- (103) Ni2NdGe2 surface (space group I4/mmm, no. 139): RPBE (remark: on (103), next to Ni) dissociative adsorption barrier of gas-phase H2 (RPBE) 0.41 eV, RPBE energy of the H2 dissociation transition state relative to the gas-phase molecule and clean surface 0.41 eV
- Nb2Ba4O9 (space group P63/m, no. 176): hybrid DFT (HSE06) HSE06 Fermi surface complexity factor for electrons 3.3, me* (HSE06, lightest direction) 1.11 m_e, largest principal electron effective mass (HSE06) 1.13 m_e, min[E_CB2(k) − E_CB1(k)] for k near the CBM (HSE06) 0.01 eV, assured HSE06 conduction-band complexity factor 3.2, assured DOS mass md* for electrons from HSE06 2.45 m_e
- Y3Pt2Ge3 (space group Cmcm): DFT (r2SCAN) calculated density 8.89 g/cc, energy above the convex hull of competing phases -6 meV/atom, cohesive energy 5.60 eV/atom, total density of states (TDOS) at EF 0.24 per eV per atom
- GaGeO3 (space group P-31m, no. 162), neutral oxygen vacancy defect: DFT (r2SCAN) net magnetic moment of the vacancy supercell relative to the pristine supercell 0.00 μB
- WScO4 (space group Cmmm, no. 65): r²SCAN+U heat of formation -2.92 eV/atom
- (110) Heusler InZrPd2 surface: DFT (r2SCAN) surface energy σ 1.43 J/m2
- GaSb: derived from HSE06, and from the study of doping limits (r²SCAN+rVV10, against HSE06's band edges) energy difference between the n-type and p-type doping limits 1.84 eV
- In2Li2SiS6 (space group Cc, no. 9): hybrid DFT (HSE06) calculated Eg^dir 3.25 eV, calculated band gap with SOC 3.24 eV [experimental value: band gap = 3.61 eV]
- Hg3SeS2 (space group Cc, no. 9): HSE06+D3 calculated Eg^dir 0.22 eV, calculated band gap with SOC 0.19 eV, calculated density 7.94 g/cc, energy above the convex hull of competing phases 9 meV/atom
- TaNb2Au (space group Ama2): DFT (r2SCAN) modulus of rigidity 73 GPa, elastic modulus (E) 196 GPa
- Bi2Ca2O5 (space group P21/m, no. 11): r²SCAN+rVV10 (remark: no self-trapped carrier was found) self-trapped hole (STH) binding energy 0.00 eV
- (110) Mn3Ni2O8 surface (space group Pmn21, no. 31): r²SCAN+U+rVV10 IP 5.95 eV